Calculations on the (100) surface plane of D022 Pt3V [No. 139] (7.7 Å thick film) with r2SCAN (remark: doubtful: it includes the strain energy of another functional's geometry) yield a surface formation energy of 2.4 J m-2.